First-principles data

According to r²SCAN molecular dynamics, the recoil ejection of Cl from the surface of initially clean asymmetric-dimer Si(100)-p(2×2) with Cl added to a coverage of 10.2 × 10¹⁴ atoms/cm² (kick along the outward normal to the Cl atom, which has 1 Cl-Si bond to the surface and is outermost, 1.18 nm² cell at 0 K, one trajectory after a recoil of 3.683 eV, the departing fragment being the kicked atoms with any ligands that hung on them, less any that have broken away) has a vertical rise of the escaping fragment at 13.4 fs of 0.58 angstrom, a vertical rise of the escaping fragment at 25.2 fs of 1.01 angstrom, a vertical rise of the escaping fragment at 46.36 fs of 1.56 angstrom, a vertical rise of the escaping fragment at 81.38 fs of 2.01 angstrom, a vertical rise of the escaping fragment at 152.93 fs of 2.52 angstrom and a vertical rise of the escaping fragment at 220.49 fs of 3.02 angstrom.